Computed values

Formula  Symmetry  Theory  D(E<sub>F</sub>) with spin-orbit interaction [per eV per atom]  E<sub>coh</sub> with spin-orbit coupling [eV per atom]
IrSiY  P4/nmm  r2SCAN meta-GGA  0.39  6.10